DFT results

1. monoclinic ordered ZnS$_{0.25}$Te$_{0.5}$Se$_{0.25}$ (Pm): Stillinger-Weber (force field) bulk elastic modulus 80 GPa
2. double perovskite La$_2$NiPtO$_6$, neutral $\mathrm{V_{O}}$ (site 3 of 3), 40-atom cell: r2SCAN displacement d$_{max}$ of the most displaced host atom 0.259 Å
3. Mo3Pd2N (P4132), (001) surface, 10.2 Å film: r2SCAN avg. NN distance r$_{NN}$ 2.231 Å, slab thickness d between the centres of the outermost atoms 9.555 Å, shortest interatomic distance 1.926 Å
4. monoclinic TaSn$_3$S$_8$ (P2/m): r2SCAN-L DOS near E$_F$ (about ±0.4 eV) 0.174 states/eV per atom